First-principles data

compound & space group & functional & result \\
\hline
tetragonal CaLa3Si8 & P-4m2 & r²SCAN & bulk modulus 76 GPa \\
Y3Co2Ge4 & C2/m & r²SCAN & log moment slope with log volume 1.92; hydrostatic bulk modulus 96.9 GPa \\
La2NiPtC & P4/mmm & r²SCAN & states at Fermi level with spin-orbit coupling 0.46 per eV per atom; cohesive energy with spin-orbit coupling 5.61 eV/atom \\
orthorhombic TiVP & Pnma & r²SCAN & formation energy -1.18 eV per atom \\
VCr4Al & F-43m & r²SCAN & interband ε2 (3 eV) 22; interband ε2 (5 eV) 10 \\
orthorhombic Y3Sc3RhSi2 & Amm2 & r²SCAN & formation energy -0.72 eV per atom \\
triclinic Ca2AgTeO6 & P1 & r²SCAN & sizes of spin moments (with spin-orbit coupling, Ag) 0.43 μB \\
HgTl2S & R3m & r²SCAN+rVV10 & absorption of a small sphere in water (400 to 700 nm) 8.9 μm²/μm³; absorption of a small sphere in water (700 to 1350 nm) 0.70 μm²/μm³ \\
La5In3O & I4/mcm & r²SCAN & volume 30.9 Å³ per atom \\
monoclinic CsNi(SCN)3 & P21/c & r²SCAN & nearest neighbours (C–N) 1.17 Å; nearest neighbours (C–S) 1.63 Å; nearest neighbours (Ni–N) 1.97 Å; nearest neighbours (Cs–N) 3.20 Å \\
NiPtF2 & R-3m & HSE & computed band gap 0.00 eV \\
TlCu2NbS4 & Ama2 & r²SCAN shifted to the HSE06 gap & computed onset above band gap 0.18 eV; onset of direct absorption at 10 per μm 3.08 eV; direct absorption at 589 nm 0.00 per μm; efficiency of an ideal solar cell 0.5 μm thick by direct absorption 8.9 % \\